Computed values

The (110) surface plane of Sc3Se (No. 82) (7.8 Å film) was studied in HSE, where its DOS within ~0.2 eV of EF equals 0.665 states/eV per atom.

Ca2ScCuO6 (Fm-3m) was studied in MS-PBEl, where its V/N equals 12 Å³/atom.

Within HSE, Au7CuIn2Sb2 (Fmmm) is found to have a DOS within ~0.4 eV of EF of 0.319 states/eV per atom.

Ag4BiIn2Sb (No. 38) was studied in rMS-RPBEl, where its computed E_gap equals 0.0 eV.

A germanium atom occupying a tin lattice site in O6SnSrTe (No. 149) (1 in 6) was studied in GGA-PBEsol, where its substitution energy equals -0.2 eV.

Within PET-OMat-S (machine-learned potential), PtY5Zn4 (No. 123) is found to have a formation energy per atom of -0.6 eV per atom.

Within GGA-PBEsol, the (110) surface plane of CoMn8 (No. 139) (10.4 Å film) (remark: doubtful) is found to have a spin polarization around the Fermi energy of -6.50 % and a highest spin magnetic moment among all atomic sites of 2.773 μ_B.

The (101) surface of Ca4InSb (P4/mmm) (17.2 Å film) was studied in PET-MAD-S 1.6 (machine-learned potential), where its surface energy γ equals 0.5 J/m^2.

Ge2HfO7Sn (No. 5) was studied in DD-r2SCANH, where its computed width of the largest electronic gap close to EF equals 4.926 eV and its computed electronic gap between occupied and empty levels equals 4.926 eV.

Within HSE, a vanadium atom occupying a tantalum lattice site in θ-NTa (No. 187) (1 in 18) is found to have a DOS within ~0.4 eV of EF of 0.028 states/eV per atom.

A cadmium atom occupying an aluminum lattice site in ordered In0.6Al0.4P (No. 12) (1 in 6) was studied in r²SCAN, where its substitution energy equals 1.0 eV.

Within HSE, a gallium atom occupying a boron lattice site (next to 2 As and 2 Sb) in As2B5P2Sb (No. 44) (1 in 25) is found to have a computed width of the largest electronic gap close to EF of 0.847 eV and a computed electronic gap between occupied and empty levels of 0.847 eV.

Within DFT-LDA, the (100) surface plane of Cr4V5 (No. 139) (8.7 Å film) is found to have a workfunction of 3.9 eV.

A neutral native nitrogen interstitial in N2SU2 (No. 164) (30-atom cell, from the pure elements) was studied in GGA-PBEsol, where its formation enthalpy equals 0.2 eV.

The (001) surface plane of AuCsSe3 (No. 15) (10.6 Å film) was studied in PET-OMat-S+D3(BJ) (machine-learned potential), where its surface energy γ equals 0.2 J/m^2.

BaGa2MgZn (No. 119) was studied in r²SCAN, where its V/N equals 24 Å³/atom.

Within r²SCAN, a boron atom occupying a carbon lattice site in AuC2Ti4Zn (No. 187) (1 in 8) is found to have a DOS within ~0.4 eV of EF of 0.659 states/eV per atom.

BaLa2Pt (No. 166) was studied in optB88-vdW (remark: doubtful: it includes the strain energy of another functional's geometry), where its formation energy per atom equals -0.5 eV per atom.

A sheet of ordered In0.875Ga0.125Se (No. 160) (2 layers) was studied in vdW-DF, where its conduction band minimum below the vacuum level equals 5.0 eV.

Within GGA-PBEsol, a neutral interstitial lithium atom in FeLa2O6Sc (No. 2) (30-atom cell) (remark: not the ground state) is found to have a computed width of the largest electronic gap close to EF of 0.855 eV and a computed electronic gap between occupied and empty levels of 0.000 eV.

The (010) surface plane of Ag2Se3Sn (No. 44) (18.9 Å film) was studied in HLE17, where its conduction band minimum below the vacuum level equals 6.4 eV.

Within r²SCAN, Br4I2K2Te (No. 87) is found to have an a-axis length of 7.630 Å and a unit-cell edge length c of 11.55 Å.

Within DFT-LDA, a neutral chlorine vacancy in a sheet of CaClO (24-atom cell) (remark: doubtful) is found to have a workfunction of 6.6 eV.

Within r²SCAN, a tantalum atom occupying a molybdenum lattice site in AlMoV2 (No. 131) (1 in 8) is found to have a DOS within ~0.4 eV of EF of 1.144 states/eV per atom.